Computed values

formula & symmetry & system & method & result \\
\hline
MgB2S4 & Imma & - & DFT (r2SCAN) & calculated density 2.23 g/cm3; energy relative to competing phases 150 meV/atom; cohesive energy per atom 4.39 eV/atom \\
NaCl-type HgSe & - & - & r²SCAN, from the Fermi surface & ⟨ħω_p⟩ 5.20 eV \\
K2TlGaSn4 & Cc & temperature: 600, bands: hse06, carriers: holes, doping: 19 & perturbation theory (r²SCAN) & ε∞ (AMSET input) 26.7 \\
Sn2MoS2 & P-6m2 & - & vdW-DF-cx & volume 21.6 Å³ per atom \\
Ca3ZnAl2Si3 & P-62m & - & DFT (r2SCAN) & total magnetic moment per atom 0.00 μB per atom \\
ZnGa2HfN4 & Pmn21 & - & DD-RSH-CAM with spin-orbit coupling & calculated band-gap energy 3.83 eV \\
ScWC & F-43m & - & DFT (r2SCAN) & calculated density 9.42 g/cm3; energy relative to competing phases 257 meV/atom; cohesive energy per atom 6.76 eV/atom; electronic DOS g(EF) 0.52 per eV per atom \\
AgTa3O8 & P-1 & - & DFT-PBEsol & calculated density 7.70 g/cm3; energy relative to competing phases 21 meV/atom \\
Cu4Ti11S24(2-1-13) & R-3 & - & DFT (r2SCAN) & specific surface energy 0.33 J/m² \\
Li2VO2 & P-3m1 & - & r²SCAN+U & bulk elastic modulus 123 GPa \\
Bi2MgCo2O8 & C2/m & - & r²SCAN+U & volume 12.4 Å³ per atom \\
Li2Ga3AlAs2Te4 & Cm & - & an optimally tuned hybrid (PBE-based) & tuned amount of Fock exchange in the short range 35.4 %; spatial spread of the Wannier orbital on which the hybrid functional is tuned 2.74 Å² \\